Calculated properties

Crystal; Symmetry; System; Theory; Remark; net magnetization [μB/atom]
CoRu (11-20) surface; R-3m; 9.0 Å thick; DFT (PBEsol); doubtful; 0.7
TiCoGe; P-62m; -; revPBE; -; 0.1
copper chromium disulfide (11-20) surface; R3m; 5.3 Å thick; DFT (PBE); -; 0.8
L12 Ni3Fe; Pm-3m; (111) surface, 8.0 Å film; DFT-LDA; -; 1.2
CaMn2PAs; P3m1; -; DFT (r2SCAN); -; 1.0
α-cobalt (0001) surface; P63/mmc; 7.9 Å thick; DFT (PBE); -; 1.7
FeCo3; -; (001) film, approximately 8 Å thick, {111} in cubic notation; DFT-LDA; -; 1.8
HfTaCrN3; Imm2; (010) surface, 4.4 Å film; DFT (PBEsol); -; 0.4
FeCo2Ni (110) surface; P4/mmm; 6.9 Å thick; DFT-LDA; -; 1.7
Fe3CoPtNi; Amm2; -; DFT (PBE); -; 1.8
hexagonal gadolinia (0001) surface; P-3m1; 17.9 Å thick; WC; -; 2.8
O3-type sodium chromium disulfide (11-20) surface; -; 5.3 Å thick; DFT (PBE); -; 0.6